HSE06 gives triclinic K₄MgS₃ in No. 2 a computed least direct gap of 3.75 eV.